With SCAN, we obtain for WSe3 (P-42_1m, tetragonal) (remark: doubtful: it includes the strain energy of another functional's geometry) a formation energy of 0.05 eV/atom.